Simulation summary

Task: estimate the r2SCAN with HSE06 band edges result for Mg(Dy) in tetragonal Bi₂DyO₄I (P4/mmm) (remark: 4f levels left out).
Answer: ε(-/0) − E_v 0.01 eV and E_c − ε(-/0) 2.15 eV

Q: What does DD-RSH-CAM give for Vac(Ba) in tetragonal Sc₂Pr₂BaO₇ (P4₂/mnm) (remark: further charges may be stable; 4f levels left out)?
A: The ε(+/2+) − E_v is 0.68 eV, the E_c − ε(+/2+) is 5.72 eV, the ε(-/+) − E_v is 1.08 eV, the E_c − ε(-/+) is 5.32 eV, the ε(2-/-) − E_v is 1.93 eV and the E_c − ε(2-/-) is 4.47 eV.